crystal & case & functional & remark & d(O_ads–Zr_surf), shortest [Å] & d(O_ads–H_surf), shortest [Å] & sum of the Bader net atomic charges over the adsorbed molecule [e] \\
\hline
hydroxylated m-ZrO2(-111) slab carrying 4.5 bridging OH per nm² & tricarbonyl(cycloheptatriene)molybdenum adsorbed, 1.33 nm² cell & r²SCAN+rVV10 & a lower, reacted state exists; includes a rearrangement of the surface & 2.47 & 2.22 & -0.01 \\